Simulation summary

compound & system & theory & remark & bond length Sn-O [Å] & shortest bond length Sn-N [Å] & longest bond length Sn-N [Å] & bond length Sn-O (to the surface) [Å] & height above the adsorbate-free surface's top heavy atom [Å] \\
\hline
α-cristobalite SiO$_2$(101) surface with 4.9 single silanol groups per nm² & Sn atom (in C4H13N2OSn; bonded to O and 2 N, and to O of the surface) of the adsorbed product of the step O-Sn(NMe2)3* + H2O → O-Sn(NMe2)2(OH)* + HNMe2 (earlier: Sn(NMe2)4 binds at O-H and loses NMe2 as HNMe2), coverage 0.61 per nm² & r2SCAN+rVV10 & the product may have lower forms & 1.98 & 2.01 & 2.04 & 1.95 & 1.4 \\